Within PBE+U, FeMgSiO4 (Pnma, #62) is found to have a lattice constant a of 10.51 Å, a b lattice parameter of 6.137 Å and a c-axis lattice parameter of 4.808 Å. VTi2TaSi4 (Pmmm, #47) (biaxially strained by -2.4% in the (001) plane) was studied in GGA-PBE, where its lattice constant a equals 3.441 Å, its b lattice parameter equals 4.321 Å, its c-axis lattice parameter equals 7.663 Å, its D_calc equals 6.411 g/cm^3, its mean nearest-neighbor separation equals 2.554 Å and its smallest first-neighbour distance of silicon equals 2.531 Å.